Computed values

[HSE06] an In vacancy near the interface of pseudomorphic In0.5Ga0.5As on InP(001), 3.7 Å into the InP from interface 1, at a site bonded to 4 P (remark: one site in one model; one charge is only metastable; the defect moves or rebonds away from this site; not converged with the cell's size; this method missed its lab check): Fermi level position above the In0.5Ga0.5As VBM where the stable charge state changes between 0 and -1 = 0.72 eV, (0/-1) charge transition level below the CBM of In0.5Ga0.5As = -0.20 eV, Fermi level position above the InP VBM where the stable charge state changes between 0 and -1 = 1.18 eV, (0/-1) charge transition level below the CBM of InP = 0.14 eV
[r²SCAN] a Ga vacancy near the interface of Al2O3 on As-terminated In0.5Ga0.5As(001), 2.4 Å into the In0.5Ga0.5As from interface 1, the upper As-terminated (001) face of In0.5Ga0.5As against Al2O3, at a site bonded to 4 As (remark: one site in one model; one charge is only metastable; includes a wider rearrangement of the stack; not converged with the cell's size; a lower state of another sort isn't counted; the same calculation in HSE06 missed its lab check): Fermi level position above the In0.5Ga0.5As VBM where the stable charge state changes between 0 and -1 = -0.80 eV